Simulation summary

1. half-Heusler TiNiSn: DFT-r2SCAN net magnetization 0.00 μB/atom